DFT results

| compound | system | functional | remark | result |
|---|---|---|---|---|
| m-HfO2(001) on a-SiO2 | Hf atom (bonded to 1 H at 1.99 Å and 7 O at 2.07 to 2.39 Å; bonded to the added H; 4.2 Å into the monoclinic HfO2 from the interface) at interstitial H (charge -1; 4.5 Å into the monoclinic HfO2 from the interface) in a stack | HSE06 ΔSCF | atoms' shifts narrowly missed their lab check; one small model of the interface; the frozen core made Hf's shifts 21% too large in test molecules | Hf 4f binding energy shift with respect to the same atom without the defect -0.54 eV |
| HfO2 on SiO2/Si(110) | Hf atom (bonded to 5 O at 2.02 to 2.11 Å; 3.3 Å from the defect's centre; 3.5 Å into the amorphous HfO2 from the SiO2/HfO2 interface nearest the channel's lower face) at interstitial H (charge +1; 5.2 Å into the amorphous HfO2 from the SiO2/HfO2 interface nearest the channel's lower face) in a stack | r2SCAN ΔSCF on HSE06 geometries | atoms' shifts narrowly missed their lab check; one small model of the interface; includes a wider rearrangement of the stack; a final state kept from drawing electrons into an empty level; the frozen core made Hf's shifts 21% too large in test molecules | Hf 4f core-level shift with respect to the mean binding energy in the interior of a-HfO2 without the defect 0.33 eV |
| 2H-AlN | hafnium at the aluminum position adjacent to yttrium at the aluminum position, charge +1, atom: Hf with 5 N at 2.02 to 2.77 Å, part of the defect | HSE06 ΔSCF on r2SCAN geometries | such values missed their lab check, which had only other elements; the frozen core may make Hf's shifts 10 to 20% too large | Hf 4f core-level binding energy shift relative to substitutional Hf on the Al site in charge state +1 -0.21 eV |
| HfO2 on InGaZn4O7 (both amorphous) | Hf atom (bonded to 6 O at 1.96 to 2.26 Å; 3.0 Å from the defect's centre; 3.0 Å into the amorphous HfO2 from the interface) at an O vacancy with added 2 H (charge +4; 1.8 Å into the amorphous HfO2 from the interface) in a stack | HSE06 ΔSCF | atoms' shifts narrowly missed their lab check; one small model of the interface; includes a wider rearrangement of the stack; the passivant doesn't stay bonded at the defect; the frozen core made Hf's shifts 21% too large in test molecules | Hf 4f core-level shift with respect to the mean binding energy in the interior of a-HfO2 without the defect 0.79 eV |